Computed values

| Compound | System | Functional | Remark | Calculated pre-kick E_gap of the slab [eV] |
|---|---|---|---|---|
| rearranged form of amorphous Al2O3 with F, then modified (O replaced by 2 F: 5.4 per nm²) | recoil ejection of AlF from the surface, kick away from the surface along its normal, on AlF as a whole incl. bridging ligands, 1 Al-O, 3 Al-F and 1 F-Al anchoring bonds, Al 2.14 Å below the topmost atom, 1.11 nm² cell, 0 K | r²SCAN | a learned potential made the glass; on a coarse k-mesh that may miss the band edges | 4.81 |
| 4H-SiC(000-1), with one H on each top C atom | recoil ejection of Si from the surface, kick along the outward normal to the Si atom, which has 4 Si-C bonds to the surface and lies 1.70 Å below the highest atom, 0.98 nm² cell at 0 K | r²SCAN | on a coarse k-mesh that may miss the band edges | 3.26 |
| uncovered rutile TiO2(110) surface | recoil ejection of O from the surface, 1.15 nm² slab at 0 K, O launched along the outward normal from 1.11 Å below the top atom, 3 bonds to substrate Ti | r²SCAN | on a coarse k-mesh that may miss the band edges | 2.19 |